First-principles data

crystal, system, functional, remark, "log10 of the rate constant in s⁻¹ (once the molecule is beside the bond, 25 °C)"
CaMgSi₂O₆ in the amorphous state, "reaction Si-O + NH3 → Si-NH2 + H-O of one molecule with one Si-O bond, at one typical 1.68 Å bond of the attacked SiO4 unit, leaving O shared by 2 Si and 1 Mg, its other bonds at 96° and 126° to this one", transition-state theory on r2SCAN+rVV10, "not checked against measurements; a learned potential made the glass; other bonds change too; may be several orders of magnitude too high; the search is unsure in glasses with a metal; includes the molecule's move from another atom, where it may react more easily; rough, as the saddle's unstable mode wasn't resolved; no tunnelling or back reaction", -1.5